DFT results

| crystal | symmetry | method | D(E) averaged from about 0.2 eV below to about 0.2 eV above E$_{F}$ [states/eV per atom] |
|---|---|---|---|
| Y2IrSi2 | C2/m | HSE06 | 0.489 |